DFT results

Crystal; Space group; Case; Method; Remark; Result
Ta–Cl bond cleavage in TaCl* on Al-terminated Al3Ta(110) precovered to 8.6 C per nm²; -; surface cell area 1.4 nm²; rev-vdW-DF2; "this method missed its lab check on clean surfaces' barriers; the layer has a lower arrangement that the search missed; the saddle has no imaginary mode on a rigid slab; the surface itself rearranges; may include a further rebuilding of the surface"; transition-state destabilization relative to the clean surface, both energies referenced to the gas (positive = less stable) -2.72 eV
H atom adsorbed on Rh(211) at a Cl precoverage of 5.6 nm⁻²; -; surface cell area 1.07 nm²; rev-vdW-DF2; -; shortest H-Rh distance (adsorbate H, surface Rh) 1.73 Å
amorphous 2:3:1 indium-gallium-zinc oxide; -; "O atom (neighbours Ga at 1.99 Å (which has 5 O), Ga at 2.01 Å (6 O), In at 2.17 Å (5 O), In at 2.49 Å (6 O); 2.28 Å from the defect) at an O vacancy with one H 2.3 Å away (charge 0; as H on metal; the missing O was bonded to 2 In and 1 Ga; the metals nearest to the vacant site are Ga at 1.6 Å, In at 1.9 Å, In at 3.3 Å, In at 3.4 Å and Ga at 3.6 Å)"; LAK on r²SCAN geometries; "a learned potential made the glass; this form is never the stable one in HSE06"; "spin-up minus spin-down s-electron count in the atomic PAW sphere 0.006 electrons; spin-up minus spin-down p occupancy of the atom's PAW sphere 0.078 electrons"
fluorinated m-ZrO2(-111), F areal density 18.0 × 10¹⁴ cm⁻²; -; "reaction Zr(HCOO)2* + 2 F* → Zr vacancy + ZrF2(HCOO)2(g) at a top Zr atom (originally bonded to 6 F; already out on the surface, 6.4 Å from its lattice site), rebuilt surface geometry, in-plane cell area 1.33 nm²"; rev-vdW-DF2//r²SCAN+rVV10; "not checked against measurements; includes a rearrangement of the surface; the surface has many rebuilt forms, and lower ones may exist; the surface is metastable, as it has a lower form"; desorption energy of the volatile etch product 2.88 eV
monoclinic ZrO2; P2_1/c, No. 14; Sc_Zr center, charge +1, spin 1, about C1 symmetry, nucleus: O with 3 Zr at 2.06 to 2.14 Å, 2.73 Å from the atom with the most spin; r²SCAN on HSE06 geometries; a lower, rearranged state exists; "nuclear quadrupole coupling constant of ¹⁷O 0.92 MHz; Voronoi atomic spin population ρ 0.053 electrons"
Ge vacancy near the SiO2/relaxed Si0.25Ge0.75(001) interface; -; 4.7 Å from interface 2 on the Si0.25Ge0.75 side, at a site with 3 Ge and 1 Si nearest neighbours; HSE; "one site in one model; one charge is only metastable; includes a wider rearrangement of the stack; not converged with the cell's size; this method missed its lab check"; "vertical transition level relative to the valence band maximum of Si0.25Ge0.75, q = -3 → -4 1.36 eV; E_relax after vertical transition (-3 → -4) 0.18 eV; vertical transition level relative to the valence band maximum of Si0.25Ge0.75, q = -4 → -3 1.07 eV; E_relax after vertical transition (-4 → -3) 0.11 eV; mass-weighted structural difference between the equilibrium geometries in charge states -3 and -4 3.3 amu^½ Å"
wurtzite GaN; P6_3mc, No. 186; H_i–Mn_Ga complex, charge 0, spin 5/2, about C3v symmetry, nucleus: Ga with 4 N at 1.93 to 2.00 Å, 2.73 Å from the atom with the most spin, mean of 3 alike; DD-PBE0 on HSE06 geometries; -; "⁶⁹Ga quadrupole coupling constant 11.8 MHz; Voronoi atomic spin population ρ 0.006 electrons"
Zn atom inserted into amorphous Ti47N33O20; -; inserted into the largest voids, then relaxed, average over sites; r²SCAN; a learned potential made the glass; "QTAIM charge of Zn at the equilibrium position 0.35 e; atoms-in-molecules (AIM) volume of Zn at its stable site 13.5 Å3; magnetic moment of Zn at its equilibrium site 0 μB; nearest-neighbor distance of Zn in the relaxed structure 2.02 Å"
H-occupied O vacancy in amorphous Sn-Zn oxide with Sn:Zn = 1:1; -; defect charge +1, Sn–H bond of 1.74 Å, H to nearest O 2.62 Å; r²SCAN; "a learned potential made the glass; this method's wavenumbers just missed their lab check"; "highest harmonic vibrational frequency of H 1736 cm⁻¹; Bader charge of H -0.35 e"
the reaction Sc(MeCp)3(g) + Si2Cl6(g) → ScSi(s) + 1/2 MeCpH(g) + 5/2 cyclo[C(CH2)CHCHCHCH](g) + SiCl4(g) + 2 HCl(g); -; MeCpH: 1-methylcyclopentadiene; r²SCAN+rVV10//rev-vdW-DF2; this method missed its lab check, putting depositions too far uphill; "electronic energy of reaction 6.94 eV; free energy change of the reaction at 200 °C, 1 bar of each gas 3.74 eV; free energy change of the reaction at 300 °C, 1 bar of each gas 3.16 eV; free energy change of the reaction at 400 °C, 1 bar of each gas 2.59 eV"
elementary step H2O(ad) → OH(ad) + H(ad) on acac-modified Ir(211) (ligand density 1.6 nm⁻²); -; 1.82 nm² cell, acac: acetylacetonate; harmonic transition-state theory on optB88-vdW//rev-vdW-DF2; "the same calculation in rev-vdW-DF2 missed its lab check on clean surfaces' barriers; the layer rearranges into a lower form than its reference; the layer has a lower arrangement that the search missed; counts from the reactant's rearranged layer; the top may be too high, as its layer is in a higher form than the reactant's; the search may have missed a lower arrangement of the layer"; "log10 of the forward rate coefficient in s⁻¹ at 200 °C 6.4; log10 of the forward rate coefficient in s⁻¹ at 300 °C 7.5; log10 of the forward rate coefficient in s⁻¹ at 400 °C 8.4"
initially bare Mo(110), then modified (added H: 10.7 per nm²); -; recoil ejection of MoH from the surface, kick along the outward normal to the group MoH as a whole with ligands that it shared with its neighbours, which has 10 Mo-Mo, 2 Mo-H and 2 H-Mo bonds to the surface and whose Mo lies 1.06 Å below the highest atom, 0.84 nm² cell at 0 K, one trajectory after a recoil of 8.915 eV, the departing fragment being the kicked atoms with any ligands that hung on them, less any that have broken away; r²SCAN molecular dynamics; -; "magnetic moment within the departing fragment's atomic spheres at 13.89 fs 0.00 μB; magnetic moment within the departing fragment's atomic spheres at 27.09 fs 2.12 μB; magnetic moment within the departing fragment's atomic spheres at 40.98 fs 2.76 μB; magnetic moment within the departing fragment's atomic spheres at 57.6 fs 3.53 μB; magnetic moment within the departing fragment's atomic spheres at 77.4 fs 3.94 μB; magnetic moment within the departing fragment's atomic spheres at 101.6 fs 4.31 μB"
hydroxylated (101) surface of α-cristobalite SiO2 with 4.9 single silanol groups nm⁻²; -; "etch step (*NH)(*O)2SiF + H2O(g) → (*O)2SiF(OH)···*NH2 (H2O adding across the Si-N back bond; NH in place of one of the site's O neighbours), 1.63 nm² surface cell"; transition-state theory on RPBE//r²SCAN+rVV10; r2SCAN+rVV10 missed its lab check on barriers; "log10 of the rate per empty site in s⁻¹ for gas-phase reactant at 1 Torr crossing the barrier at 25 °C -18.9; log10 of the rate per empty site in s⁻¹ for gas-phase reactant at 1 Torr crossing the barrier at 250 °C -10.1; log10 of the rate per empty site in s⁻¹ for gas-phase reactant at 1 Torr crossing the barrier at 600 °C -5.2; log10 of the first-order rate constant in s⁻¹ for reaction of the adsorbed reactant at 25 °C -12.9; log10 of the first-order rate constant in s⁻¹ for reaction of the adsorbed reactant at 250 °C -2.3; log10 of the first-order rate constant in s⁻¹ for reaction of the adsorbed reactant at 600 °C 3.3"
Be_Cu in a-Cu50Ta50; -; site-averaged; r²SCAN; "this method missed its lab check; a learned potential made the glass; only 2 sites gave a value; sites were chosen for an easy hop of the host's atom"; vacancy-assisted diffusion activation energy measured from the Cu self-diffusion value (difference of migration barriers, less the binding to the vacancy) 0.01 eV
amorphous 1:2:1 indium-gallium-zinc oxide; -; 36 Ga atoms, undefected host, quenched structure no. 8; r²SCAN; "such values missed their lab check; a learned potential made the glass"; "site-averaged absolute value of C_Q for ⁷¹Ga (all Ga sites) 14.3 MHz; ⟨abs(C_Q)⟩ of ⁷¹Ga over the 18 sites with 4 Ga–O bonds each 14.6 MHz; ⟨abs(C_Q)⟩ of ⁷¹Ga over the 16 sites with 5 Ga–O bonds each 13.9 MHz"
c-In2O3; -; Mo_In–Ga_In complex, charge +2, spin 1/2, on the In site with 6 O at a mean 2.19 Å and the In site with 6 O at a mean 2.19 Å, about C1 symmetry, nucleus: In with 6 O at 2.14 to 2.34 Å, 3.39 Å from the atom with the most spin; PBEsol on HSE06 geometries; -; "e²Qq/h of ¹¹⁵In 180 MHz; Voronoi atomic spin population ρ 0.004 electrons"
amorphous ternary oxide containing gallium and zinc in a mole ratio of 2 to 1; -; "H atom (of a hydroxyl; nearest O at 1.053 and 1.44 Å; its O has Ga at 1.85 Å (which has 4 O), Ga at 1.87 Å (4 O)) at interstitial H (charge +1; as a hydroxyl; nearest metals Ga at 2.2 Å, Ga at 2.4 Å, Ga at 2.6 Å, Ga at 3.1 Å and Zn at 3.3 Å)"; LAK on r²SCAN geometries; "such values missed their lab check, which had only other elements; a learned potential made the glass"; "C_Q(²H) 0.102 MHz; η (EFG) 0.21"
amorphous ternary oxide containing gallium and zinc in a mole ratio of 1 to 1; -; "O atom (bonded to 1 Ga and 2 Zn; 3.07 Å from the defect) at an O vacancy (charge 0; the missing O was bonded to 1 Ga and 2 Zn; nearest metals Ga at 1.5 Å, Zn at 1.6 Å, Zn at 1.8 Å, Zn at 2.9 Å and Zn at 3.8 Å)"; r²SCAN; "such values missed their lab check; a learned potential made the glass"; "oxygen-17 quadrupolar coupling C_Q 4.86 MHz; η (EFG) 0.33"
SiOCN (amorphous, 11 at% H, model formula Si40O40N18C10H14); -; reaction Si-N + H2S → Si-SH + H-N of one molecule with one Si-N bond, at one 1.75 Å bond picked for a low product, with the attacked Si bonded to 2 O and 2 N, and the leaving N to 3 Si at angles of 125° and 126° to the bond, at the transition state; r²SCAN+rVV10; the glass is a bond-switching model; "imaginary-mode wavenumber with the rest of the host held rigid 55 cm⁻¹; internuclear distance r between the attacked silicon and the leaving nitrogen 1.93 Å; Si···S separation of the attacked centre and the guest molecule's S 2.70 Å; d(S_molecule–H_transferred) 2.07 Å; leaving N–transferred H separation 1.09 Å"
RuOF4 + Al(C2H5)3 → RuO(C2H5)F3 + Al(C2H5)2F (gas-phase ligand exchange); -; -; PW6B95-D3(BJ)//ωB97X-D3(BJ); not checked against measurements; 298 K reaction enthalpy -270.5 kJ mol⁻¹
B on Si's site near the interface of pseudomorphic Si0.75Ge0.25 on Si(001); -; 3.4 Å deep in Si0.75Ge0.25, measured from interface 1; r²SCAN; "one site in one model; shallow levels aren't counted"; defect charge q stable over the whole Si0.75Ge0.25 bandgap -1 e
defect complex of C_O and H near the interface of amorphous HfO2 on amorphous InGaZnO4; -; distance from interface 1 into the amorphous InGaZnO4: 3.1 Å; r²SCAN; "one site in one model; one charge is only metastable; the glass itself may hold the carrier; includes a wider rearrangement of the stack; its depth differs with its charge; the same calculation in HSE06 missed its lab check"; Et − Ev (+2/+1), a-InGaZnO4 1.72 eV
Si3N4(0001) (β phase, NH2: 6.0 nm⁻², NH: 6.0 nm⁻²); -; "C atom (in C5H4F3O2, which has no bond to the surface; bonded to 3 H and C) of reacted trifluoroacetylacetone (enol) (split into C5H4F3O2 (with no bond to the surface) and H (on N)), surface coverage 0.67 nm⁻²"; r²SCAN+rVV10; other products may be lower; "interatomic distance between bonded C and H atoms 1.09 Å; r(C-C) 1.51 Å; height above the topmost non-hydrogen atom of the adsorbate-free surface 3.9 Å"
zinc-blende GaAs; F-43m, No. 216; V_Ga–S_As complex, charge -1, spin 1/2, about Cs symmetry, nucleus: Ga with 4 As at 2.46 to 2.50 Å, 2.47 Å from the atom with the most spin, mean of 2 alike; r²SCAN on HSE06 geometries; -; Voronoi atomic spin population ρ 0.032 electrons